Calculations on IrRu3 (space group P63/mmc, #194) with GGA-PBEsol yield a density of states within about 0.2 eV of the Fermi energy of 0.850 states/eV per atom. With GAM, we obtain for the GaNi2Y (11-20) surface (space group P63/mmc, #194) (film thickness 10.2 Å) a WF of 3.83 eV. With optB86b-vdW, we obtain for the BiCaO2I (100) surface (space group I4mm, #107) (film thickness 6.0 Å) an EA of 3.60 eV. With TM, we obtain for a neutral V vacancy in TiVO3 (space group R32) (40-atom cell, from the pure elements) (remark: doubtful: it includes the strain energy of another functional's geometry) a formation energy of 1.89 eV. With HISS, we obtain for MnCuIn2 (space group P4/mmm) (remark: doubtful: it relaxed to a cell whose proportions differ from the given one's by over 8%) a density of states within about 0.4 eV of the Fermi energy of 0.325 states/eV per atom, a spin polarisation near the Fermi level of -20.22 %, a Voigt–Reuss–Hill shear modulus of 14.44 GPa, a Hill-averaged Young's modulus of 40.21 GPa, a C11 of 109.6 GPa and a C12 of 48.87 GPa. With PET-OMAD-S (machine-learned potential), we obtain for ullmannite-type IrSbSe a volume per atom of 19.7 Å^3/atom. With r2SCAN+rVV10, we obtain for Fe5VC2 (space group P21, #4) (remark: doubtful) a density of states within about 0.4 eV of the Fermi energy of 0.601 states/eV per atom, a spin polarisation near the Fermi level of -29.37 %, a highest spin magnetic moment among all atomic sites of 2.530 μ_B and a formation energy referenced to the Pnma phases of V3C and Fe3C of -6.689 meV per atom. Calculations on a neutral vacancy on the tantalum sublattice (site 2 of 3) in PdNb6Ta5 (space group Immm, #71) (supercell size: 24 atoms) with SG4 yield a density of states within about 0.4 eV of the Fermi energy of 1.072 states/eV per atom. With HSE06 hybrid DFT, we obtain for YScO4 (space group Cm) a theoretical band gap of 5.39 eV. Calculations on Mn2SrSi2 (space group Fmmm, #69) with SevenNet-l3i5 (machine-learned potential) yield a compression modulus of 62 GPa. With PET-OMAD-S (machine-learned potential), we obtain for Ca2SnTe3 (space group P-3m1) a volume per atom of 31.5 Å^3/atom. With HISS+SOC, we obtain for the AuNb2 (100) surface (space group P4/nmm, #129) (film thickness 6.7 Å) a WF of 3.74 eV. Calculations on a bismuth atom occupying a technetium lattice site in TcAg2I6 (space group R-3, #148) (1/4 substitution) with r2SCAN+rVV10 yield a unit-cell parameter a of 7.286 angstrom, a c of 19.33 angstrom, a mean dopant-site bond length (CN = 6) of 3.072 angstrom and a change in average atomic volume of 4.052 %. Calculations on MoLiS2 (space group P-1, #2) with HISS yield a theoretical largest E_g near the Fermi energy of 1.771 eV and a theoretical gap between the highest occupied and lowest unoccupied levels of 1.771 eV. With optB88-vdW, we obtain for the PdPtCa2 (110) surface (space group Fm-3m, #225) (film thickness 7.3 Å) a surface energy σ of 1.01 J/m^2. Calculations on Ga2AlZr6N3 (space group C2/m, #12) with DFT-LDA yield a density of states within about 0.4 eV of the Fermi energy of 0.384 states/eV per atom.